## HgCdSe2 (P3m1, trigonal), under biaxial strain of -1.5% in the (11-20) plane
DFT (PBEsol) results
remark: without LO-TO splitting
highest Γ-point phonon frequency: 186 cm^-1

## Ag3LaBa2O7 (Pmmm, orthorhombic)
PET-OMat-S (machine-learned potential) results
remark: without LO-TO splitting
highest Γ-point phonon frequency: 616 cm^-1

## TiGe (F-43m, cubic), lattice parameters set to SnGe values
DFT (PBE) results
remark: without LO-TO splitting
highest Γ-point phonon frequency: 184 cm^-1

## VS2, two-dimensional structure
DFT (PBE) results
remark: without LO-TO splitting
highest Γ-point phonon frequency: 430 cm^-1